Formula	Symmetry	Case	Theory	Remark	Surface energy [J/m²]	measured
Co<sub>2</sub>Fe	P-3m1	(0001) slab, 12.3 Å film	optB88-vdW	doubtful: it includes the strain energy of another functional's geometry	2.42	-
c-boron arsenide	-	(110) slab, 10.1 Å film	PBEsol+D3	doubtful: it includes the strain energy of another functional's geometry	1.99	-
Al<sub>2</sub>Li<sub>3</sub>	R-3m	(10-11) slab, 11.1 Å film	PET-OMAD-S (machine-learned potential)	-	0.89	-
Al2O3	R3m	(11-20) surface, 10.6 Å film	r2SCAN meta-GGA	-	1.71	Al2O3 (phase not stated): mean surface energy = 0.905 J/m² (polycrystal)
MnSeO<sub>3</sub> (manganese selenite)	Pnma	(100) slab, 6.0 Å film	PET-OMat-S (machine-learned potential)	not the ground state	0.46	-
TiSi<sub>3</sub>C<sub>4</sub>	P3m1	(11-20) slab, 7.8 Å film	PET-MAD-S 1.6 (machine-learned potential)	-	2.46	-
MoTiN<sub>2</sub>	P-3m1	(10-10) slab, 4.9 Å film	DFT (PBEsol)	-	2.12	-
W<sub>2</sub>Ti	Fmmm	(100) slab, 4.7 Å film	EAM (force field)	-	2.46	-
Ir (iridium)	-	(001) slab, 9.7 Å film	PET-MAD-S 1.6 (machine-learned potential)	-	3.01	-
Sc<sub>2</sub>O<sub>3</sub> (scandium oxide)	R3m	(11-20) slab, 8.5 Å film	SevenNet-l3i5+D3(BJ) (machine-learned potential)	-	1.04	-
GaIn<sub>4</sub>PAs<sub>4</sub>	I-4m2	(100) slab, 6.3 Å film	AM05	-	0.59	-
tetragonal SrTiO3	I4/mcm	(100) surface, 11.1 Å film	CHGNet 0.3.0 (machine-learned potential)	-	0.78	-
Ti (titanium)	Fm-3m	(110) slab, 10.0 Å film	PW91	doubtful: it includes the strain energy of another functional's geometry	1.84	Ti (phase not stated): mean surface energy = 1.7 J/m² (high temperature, printed temperature unit doubtful)
RbO	Immm	(100) surface, 6.2 Å film	WC	doubtful: it includes the strain energy of another functional's geometry	0.43	-
cubic aluminum phosphide	-	(110) slab, 17.5 Å film	PET-OMat-S (machine-learned potential)	-	0.89	-
ordered InSb<sub>0.5</sub>As<sub>0.5</sub>	P-4m2	(100) slab, 20.4 Å film	SevenNet-l3i5 (machine-learned potential)	-	0.33	-